Compound  Space group  System  Method  Remark  Result  lab value
indium antimonide  -  -  PBEsol  -  lattice constant a 6.498 Å; density 5.727 g/cm³; mean distance to the nearest neighbour 2.814 Å; mean distance from In to its 4 nearest neighbours 2.814 Å  a = 6.48 Å (cubic), density = 5.77 g/cm³ (300 K)
B2Al3P4As  R3m  neutral B-on-Al antisite (site 3 of 3), 40-atom cell, from the pure elements  AM05  doubtful: it includes the strain energy of another functional's geometry  defect formation energy 0.62 eV  -
wurtzite InN  P63mc  neutral H interstitial, 36-atom cell, N-rich  PET-OMat-S (machine-learned potential)  -  defect formation energy 0.52 eV  -
4H-silicon carbide  P63mc  (10-10) facet, film thickness: 5.3 Å, termination: H  PBE  -  ionization energy 5.07 eV  -
intermetallic Mn2Fe3  C2/m  (0 0 1) facet, 8.8 Å thick film  PBEsol  -  net moment 2.05 μB/atom  -
C54 titanium disilicide  -  (0 0 1) facet, 8.4 Å thick film  PET-OMat-S (machine-learned potential)  -  surface energy 1.70 J/m2  -
hexagonal cadmium telluride  -  (10-10) facet, 12.1 Å thick film  HSE06@PBE  -  electron affinity 3.92 eV  CdTe (zinc blende, F-43m): electron affinity = 4.3 eV
wurtzite BP  P63mc  (10-10) surface, 13.9 Å film  PBE  -  mean distance to the nearest neighbour 1.929 Å; distance between the film's outermost nuclei 12.02 Å; shortest distance between two atoms 1.830 Å  -